Simulation summary

## Ge2LaMn2 [I4/mmm, no. 139], (101) slab, slab thickness = 11.3 Å
DFT-LDA results
workfunction: 4.7 eV

## In4K [I4/mmm, no. 139], (100) slab, slab thickness = 9.9 Å
r2SCAN+D3(BJ) results
workfunction: 3.5 eV

## MgPb3 [P-6m2, no. 187], (11-20) slab, slab thickness = 3.5 Å
DFT (PBEsol) results
workfunction: 4.0 eV

## tungsten mononitride (WN) [P6_3mc, no. 186], (10-10) slab, slab thickness = 10.1 Å
DFT (PBEsol) results
workfunction: 5.0 eV
experiment: WN (phase not stated): work function = 5 eV (capacitor top electrode material)

## HfS2SnTe2 [Pm, no. 6], sheet, thickness 1 layer
DFT (PBEsol) results
remark: doubtful
workfunction: 5.4 eV

## BC17, sheet
HSE06 hybrid DFT results
workfunction: 5.3 eV

## Se4SnZr, sheet
HSE06 hybrid DFT results
remark: doubtful: the step to a band edge, which was taken from another method's bands, may not hold here
workfunction: 6.1 eV

## Ag8CsY [C2/m, no. 12], (010) slab, slab thickness = 9.4 Å
DFT (PBE) results
workfunction: 3.6 eV

## FeB-type titanium monoboride, (010) slab, slab thickness = 7.6 Å
DFT (PBE) results
workfunction: 3.9 eV

## NiAs-type nickel bismuthide, (10-10) slab, slab thickness = 3.6 Å
DFT-LDA results
workfunction: 4.6 eV

## GeSiTi [C2/c, no. 15], (001) slab, slab thickness = 10.9 Å
r2SCAN meta-GGA results
workfunction: 4.0 eV

## HgPt3 [Pm-3m, no. 221], (111) slab, slab thickness = 4.6 Å
DFT (PBEsol) results
workfunction: 5.3 eV

## AsCu2 [P4/nmm, no. 129], (001) slab, slab thickness = 11.9 Å
DFT-LDA results
workfunction: 5.1 eV

## L11 CoPt, (11-20) slab, slab thickness = 4.1 Å
DFT (PBE) results
workfunction: 5.0 eV

## hcp Cu [P63/mmc], (0001) surface, 19.1 Å film
DFT (PBE) results
workfunction: 4.8 eV
experiment: Cu (Fm-3m): work function = 4.7 eV (approximate value, photoelectric)

## PbSe2SnTe [R3m, no. 160], sheet, 3-layer-thick film
DFT-LDA results
remark: doubtful
workfunction: 5.2 eV

## TaIrSi [Pnma], (010) surface, 7.6 Å film
optB88-vdW results
workfunction: 5.1 eV

## As2Se3, neutral Se-on-As antisite (6-fold site) in a sheet, 30-atom cell
DFT (PBE) results
workfunction: 4.2 eV

## strontium (Sr), (10-10) film, approximately 11 Å thick, with Pb on the outermost Sr sites
HSE06 hybrid DFT results
remark: doubtful: this k-mesh is coarse for a metal
workfunction: 3.0 eV

## calcium boride (CaB6) [Pm-3m, no. 221], (110) slab, slab thickness = 14.6 Å
r2SCAN meta-GGA results
workfunction: 5.1 eV
experiment: CaB6 (Pm-3m): work function = 2.86 eV (Richardson constant 2.6 A/cm2K2)

## AlBiV [P3_112, no. 151], (0001) slab, slab thickness = 12.1 Å
vdW-DF-cx results
remark: doubtful
workfunction: 3.9 eV

## ordered NiGe0.5Si0.5 [Pmc2_1, no. 26], (010) slab, slab thickness = 5.7 Å
DFT (PBE) results
workfunction: 4.4 eV

## CoPd [R-3m, no. 166], (10-10) slab, slab thickness = 6.1 Å
DFT (PBEsol) results
workfunction: 5.0 eV

## carbon (C), sheet
DFT (PBEsol) results
workfunction: 4.3 eV